DFT results

GGA-PBE run on V2SiN2S2 [#187] (remark: doubtful) finished: C44 = 123.6 GPa, Poisson's ratio (Voigt–Reuss–Hill average) = 0.234, polycrystalline longitudinal elastic wave velocity vl = 8.729 km s⁻¹, polycrystalline transverse sound velocity = 5.145 km s⁻¹, ΘD (elastic) = 747.8 K